We ran r²SCAN on the (11-20) surface of Cr2GaC (space group R-3m) (5.7 Å film) (remark: doubtful) and found that its vacuum work function is 4.4 eV.